Simulation summary

gaseous AlMe2(Me-amd), name: (N,N'-dimethylacetamidinato)dimethylaluminium by G0W0@ωB97X-D3(BJ)//ωB97X-D3(BJ) (remark: not checked against measurements) -> binding energy of occupied level 8 (counted from the highest, with levels of like energy grouped) 13.2 eV, binding energy of occupied level 9 (counted from the highest, with levels of like energy grouped) 14.0 eV, binding energy of occupied level 10 (counted from the highest, with levels of like energy grouped) 14.4 eV, binding energy of occupied level 11 (counted from the highest, with levels of like energy grouped) 14.7 eV, binding energy of occupied level 12 (counted from the highest, with levels of like energy grouped) 15.0 eV, binding energy of occupied level 13 (counted from the highest, with levels of like energy grouped) 16.0 eV
hydroxylated monoclinic HfO$_{2}$(001), with 7.6 bridging OH per nm², reaction O-H* + O-SiH(NMe2)2* → (O)2SiH(NMe2)* + HNMe2 (later ligand exchange; following O-H* + SiH(NMe2)3 → O-SiH(NMe2)2* + HNMe2; the grafted Si is bonded to one O of the surface), A$_{cell}$ = 1.06 nm² by r²SCAN+rVV10 -> highest occupied level of the slab (before the step, relative to vacuum) -5.28 eV, lowest unoccupied level of the slab (before the step, relative to vacuum) -1.64 eV, change in the cell's outward dipole (at the transition state, from the surface before the step) -0.16 e Å
TS1 for Ga–N bond cleavage in GaF$_{2}$(H$_{2}$O)-NHGa(OH)$_{2}$(H$_{2}$O) (GaN cluster model) by aqueous HF$_{2}$⁻, 3 further explicit waters, etchant at 1 mol/L, a path on which the metal first binds the new group; at this point: Ga-F forms by ωB97M-V/SMD//B3LYP-D4 -> Ga-N Wiberg bond order (bond to the leaving group) 0.58, intrinsic atomic orbital charge on the central Ga 1.45 e, intrinsic atomic orbital charge on the leaving N -0.95 e, Ga-F Wiberg bond order (forming bond) 0.13
substrate-free HfO$_{2}$ film 6 cation layers thick, cut parallel to the (001) plane of the antipolar Pbca crystal, indexed to lattice parameters 10.0, 5.2 and 5.0 Å, clean slab, each 52 Å² surface cell containing 1 O vacancy and 2 La on outermost-layer Hf sites by r²SCAN+rVV10 (remark: not checked against measurements) -> solution energy (taking up hexagonal La2O3 and giving off monoclinic HfO2) -0.602 eV per La, change on doping in the vacuum-level step (face near the dopants minus far face) -2.40 eV
amorphous oxide of In and Ga in the atomic ratio 2:1, In atom (bonded to 6 O at 2.06 to 2.30 Å) (the lower in coupling of 2 such), pristine, quenched model 7 by LAK on r²SCAN geometries (remark: such values missed their lab check, which had only other elements; a learned potential made the glass) -> quadrupole coupling C_Q of ¹¹⁵In -232 MHz
GeSe$_{2}$ (amorphous), reaction Ge-Se + H2S → Ge-SH + H-Se of one molecule with one Ge-Se bond, one site picked for a low-lying product, d(Ge–Se) = 2.38 Å, ∠Ge–Se–Ge = 81°, attacked Ge bound to 4 Se, leaving Se to 2 Ge by PBE0-D3(BJ) on r²SCAN+rVV10 geometries (remark: not checked against measurements; a learned potential made the glass) -> energy of the molecule beside the bond before it reacts (relative to the free gas and the empty glass) -0.50 eV
CH$_{3}$CH$_{2}$CH$_{2}$CH$_{2}$* → CH$_{3}$CH$_{2}$CH$_{2}$CH* + H* on the Mo/Si-terminated (110) surface of tetragonal MoSi$_{2}$ by rev-vdW-DF2 (remark: not checked against measurements) -> reaction energy (each species adsorbed separately) -0.05 eV
SiO2, recoiling Si atom, α-quartz structure, bonded to 4 O, 180-atom cell at 0 K, kicked about 3° off [10-10], 50° from pointing at a bonded neighbour, on a line that passes 1.0 Å from the O atom 4.0 Å ahead by r²SCAN molecular dynamics -> greatest kinetic energy of any other atom (after a recoil of 11.9 eV) 1.3 eV, greatest kinetic energy of any other atom (after a recoil of 14.3 eV) 2.8 eV, greatest kinetic energy of any other atom (after a recoil of 17.2 eV) 2.1 eV, greatest kinetic energy of any other atom (after a recoil of 20.6 eV) 2.5 eV, greatest kinetic energy of any other atom (after a recoil of 24.8 eV) 2.8 eV, greatest kinetic energy of any other atom (after a recoil of 29.7 eV) 2.2 eV
fluorinated α-Al$_{2}$O$_{3}$ (0001) surface with an F coverage of 15.3 nm⁻², ligand transfer F* + TiCl4 → Cl* + TiFCl3, which hands Cl to a top Al atom (originally bonded to 3 O and 3 F; already with 1 Cl in place of as many F), 1.37 nm² slab cell by r²SCAN+rVV10 (remark: this method missed its lab check on barriers; a higher saddle may lie on the way; a surface atom is also pulled from its site) -> activation barrier (from the adsorbed state) 2.18 eV, transition-state energy (relative to the separated reactants) 1.81 eV, reverse barrier (from the adsorbed products) 0.19 eV
gaseous Zr(OMe)3(OSiMe3)⁻, doublet, anion of: trimethoxo(trimethylsiloxo)zirconium by ωB97X-D3(BJ) (remark: the ion is at best metastable) -> shortest Zr-O distance (center to ligand) 1.993 Å, longest Zr-O distance (center to ligand) 2.048 Å, smallest O-Zr-O angle 91 degrees, largest O-Zr-O angle 157 degrees
reaction Cu(cyclo[CH2CH2CHCHCH2CHCHCH])* → Cu* + cyclo[CH2CH2CHCHCH2CHCHCH]* on Al/Cu-terminated η2-CuAl(001) (axes b < c < a) by r²SCAN+rVV10//rev-vdW-DF2 (remark: the same calculation in rev-vdW-DF2 missed its lab check; the saddle has no imaginary mode on a rigid slab) -> activation barrier from the adsorbed reactant 0.46 eV
reactant complex of the gas-phase protolysis Rh(hfac)(CO)2 + (CH3)3CNH2 → Rh((CH3)3CNH)(CO)2 + Hhfac, singlet; Hhfac: hexafluoroacetylacetone (enol), hfac: hexafluoroacetylacetonate by r²SCAN-D4//ωB97X-D3(BJ) (remark: not checked against measurements) -> enthalpy at 298 K relative to the separated reactants -44.1 kJ/mol
Si vacancy plus 3 H atoms near the interface of Si$_{4}$O$_{5}$N$_{2}$ on an Si(001) substrate, 3.4 Å from interface 1 on the Si side by r²SCAN (remark: one site in one model; a nearby site is lower; a lower state of another sort isn't counted; not checked against measurements) -> binding energy (positive if bound) relative to 3 separate atoms of interstitial H 5.5 Å into the Si (Fermi level at the CBM of Si) 6.46 eV
4H-SiC, carbon-site fluorine next to silicon-site vanadium, 4H polytype, charge 0, spin 1, on the hexagonal site of Si and the quasi-cubic site of C, about Cs symmetry, nucleus: Si with 4 C at 1.86 to 1.89 Å, 3.05 Å from the atom with the most spin, mean of 2 alike by PBEsol on HSE06 geometries (remark: the isotropic part lacks core polarization) -> isotropic ²⁹Si hyperfine coupling a -2.41 MHz, axial ²⁹Si hyperfine coupling b (A∥ = a + 2b) -0.29 MHz
amorphous In-Ga oxide (In:Ga = 1:5), O atom (bonded to 1 In and 2 Ga at 1.91 to 2.06 Å), defect-free, quenched sample 5 by LAK on r²SCAN geometries (remark: such values missed their lab check; a learned potential made the glass) -> quadrupole coupling C_Q of ¹⁷O 4.58 MHz
cubic SrTiO$_{3}$ (Pm-3m) with Si at 12.5% of the Ti positions and a dopant density of 2.1 × 10²¹ /cm³, without spin-orbit coupling, periodic arrangement of neutral dopant atoms, undoped bulk r2SCAN cell dimensions by HSE06 on r²SCAN geometries (remark: not checked against measurements) -> number of free carriers per dopant in the host's bands 0.00, calculated band gap of the undoped host 3.307 eV, calculated gap between the doped cell's filled and empty bands (at the sampled k-points) 3.209 eV
hydrogenated amorphous silicon, with 10% H (modelled as H12Si108), reaction Si-H + NH3 → Si-NH2 + H2 of one molecule with one Si-H bond, at one 1.5 Å bond picked as typical, with the attacked Si bonded to H at 1.50, Si at 2.33, Si at 2.35 and Si at 2.48 Å, and the leaving H to 1 Si by r²SCAN+rVV10 (remark: a learned potential made the glass; some cells of the glass have a lower form; the highest of 2 saddles) -> zero-point correction to the transition-state energy (relative to the free gas and the empty glass) -0.06 eV
(0001)-oriented β-Si$_{3}$N$_{4}$ with 6.0 OH and 6.0 NH surface species per nm², band of the bend of OH bonded to Si (3 modes per cell) at the reacting site after the step O-H* + Hf(NMe2)4 → O-Hf(NMe2)3* + HNMe2, 1.5 nm² per periodic cell by rev-vdW-DF2 (remark: not checked against measurements; the product may have lower forms) -> infrared intensity (per cell, field normal to the surface) 80 km/mol
amorphous Ga-Zn oxide (Ga:Zn = 1:5), nearest metal to an H on metal at an O vacancy holding two H (charge +2) by r²SCAN ΔSCF (remark: not checked against measurements; a learned potential made the glass; some sites include a lasting rearrangement of the glass) -> scatter (1σ) of the core-level Ga 2p binding-energy shift (over 4 sites where that is Ga) 0.15 eV
(001)-(2×1) surface of Ge, clean away from the reaction site, reaction AlCl2* → AlCl* + Cl* (decomposition of an adsorbed fragment; the group's Cl moves to a surface Ge atom that is bonded to its site, and its Al atom bonds to a surface Ge atom that is two bonds from its site) at neighbouring atoms of two dimers in one row (Ge-AlCl2 and Ge-Cl), in-plane supercell area 2.56 nm² by transition-state theory on rev-vdW-DF2//r²SCAN+rVV10 (remark: r2SCAN+rVV10 missed its lab check on barriers; a higher saddle may lie on the way; a state with two lone dangling bonds may have a lower, spin-polarized form; the surface rearranged as it relaxed) -> log10 of the rate constant of crossing the barrier in s⁻¹ (300 °C) 0.3, log10 of the rate constant of crossing the barrier in s⁻¹ (400 °C) 2.1, log10 of the rate constant of crossing the barrier in s⁻¹ (500 °C) 3.5
gaseous Pd(acac), name: (acetylacetonato)palladium by G0W0@ωB97X-D3(BJ)//ωB97X-D3(BJ) (remark: not checked against measurements) -> binding energy of occupied level 25 (counted from the highest, with levels of like energy grouped) 23.7 eV, binding energy of occupied level 26 (counted from the highest, with levels of like energy grouped) 24.4 eV, binding energy of occupied level 27 (counted from the highest, with levels of like energy grouped) 31.2 eV
F-transfer step from adsorbed SiF$_{3}$ to the Rh(100) surface, SiF$_{3}$* → SiF$_{2}$* + F* by optB88-vdW//rev-vdW-DF2 (remark: not checked against measurements) -> reaction energy (each species adsorbed separately) 0.73 eV
ordered Hf$_{0.5}$Zr$_{0.5}$O$_{2}$ in Pc, #7, W$_{\mathrm{Hf}}$-H$_{\mathrm{i}}$, spin state with total moment 2 μB for defect charge +1 and 1 μB for defect charge 0, metastable form of the defect at charge +1 by DD-r²SCAN (remark: a lower electronic state was found; one vibration describes it poorly; from an extrapolated curve; such barriers missed their lab check, and real ones can be far lower) -> classical capture barrier from the configuration-coordinate curves (electron capture at charge +1) 0.00 eV, Marcus capture barrier (electron capture at charge +1) 0.03 eV
w-AlN, Y$_{\mathrm{Al}}$-N$_{\mathrm{i}}$, charge +2, spin 1/2, about C1 symmetry, nucleus: N with 1 N at 1.19 Å, 2 Al at 1.96 to 2.00 Å and 1 Y at 2.42 Å, part of the defect, 1.19 Å from the atom with the most spin by r²SCAN on HSE06 geometries -> quadrupole coupling eQVzz/h of ¹⁴N 2.99 MHz, net spin on the atom (in its Voronoi cell) 0.278 electrons
amorphous Ga-Zn oxide (Ga:Zn = 5:1), Zn atom (bonded to 4 O at 1.93 to 2.06 Å), defect-free, quenched sample 5 by LAK on r²SCAN geometries (remark: such values missed their lab check; a learned potential made the glass) -> quadrupole coupling C_Q of ⁶⁷Zn 25.7 MHz
gaseous VEtCl3, name: trichloro(ethyl)vanadium by G0W0@ωB97X-D3(BJ)//ωB97X-D3(BJ) (remark: not checked against measurements) -> binding energy of occupied level 1 (counted from the highest, with levels of like energy grouped) 9.3 eV, binding energy of occupied level 2 (counted from the highest, with levels of like energy grouped) 10.7 eV, binding energy of occupied level 3 (counted from the highest, with levels of like energy grouped) 11.5 eV, binding energy of occupied level 4 (counted from the highest, with levels of like energy grouped) 12.0 eV, binding energy of occupied level 5 (counted from the highest, with levels of like energy grouped) 12.1 eV, binding energy of occupied level 6 (counted from the highest, with levels of like energy grouped) 12.5 eV
SiH$_{3}$CH$_{3}$* dissociation to CH$_{3}$* and SiH$_{3}$* on the Si-terminated Mo$_{3}$Si(110) surface at a precoverage of 7.4 Br nm⁻², slab cell with a surface area of 1.35 nm² by r²SCAN+rVV10//rev-vdW-DF2 (remark: not checked against measurements; the layer rearranges into a higher form than its reference, and a lower one may exist; an adsorbed state may be short-lived) -> reaction energy (each species adsorbed separately) 1.16 eV
cleavage of the Si–O bond by aqueous F⁻ in the Si(OSiH$_{3}$)F$_{2}$-OSiH$_{3}$ cluster model of SiO$_{2}$, 1 M etchant, 2 more waters treated explicitly, associative channel by LC-ωPBE-D3(BJ)/SMD//B3LYP-D4 (remark: this method missed its lab check; the change with temperature is unreliable) -> log10 of the Eyring rate per bond in s⁻¹ (80 °C, 1 mol/L of etchant) 3.6
bare (111)-oriented nickel surface, ordered monolayer of the carboxylic acid C13H26O2 (R-COOH → RCOO* + ½ H2, R = dodecyl), coverage 4.81 molecules nm⁻², 1 per surface cell by optB88-vdW on rev-vdW-DF2 geometries (remark: not checked against measurements) -> reaction energy per molecule (from the uncoated surface and the gas, negative if favourable) -2.34 eV
rhombohedral Sb$_{2}$Te$_{3}$ in R$\bar{3}$m, #166, point defect K$_{\mathrm{Sb}}$ by HSE -> distance from the K atom to its nearest neighbour, Te (charge -2) 3.28 Å, displacement of the K atom from the lattice site (charge -2) 0.08 Å
Si(100)-(2×1) with the dangling bond of each dimer atom saturated by H, band of the symmetric N-C stretch of CH2 bonded to C and N (mixed with the C-C stretch of CH3 bonded to C; rock of CH3 bonded to C; the higher in wavenumber of 2 such; one mode per cell) at the reacting site after the step Si-H* + Hf(NEt2)4 → Si-Hf(NEt2)3* + HNEt2, 1.2 nm² per periodic cell by r²SCAN+rVV10 (remark: the product may have lower forms) -> mean length of the stretching bonds 1.461 Å, Cartesian force constant between the bond's two atoms (along the bond) 17.7 eV/Å², share of the named motion in the band 26 %
one N$_{2}$ molecule on unsupported monolayer 1H-WS$_{2}$ with a double S vacancy spanning both faces at the shortest possible distance, dissociative adsorption, chemisorbed by r²SCAN+rVV10 (remark: one such state, which may not be the lowest) -> net spin moment 0.00 μB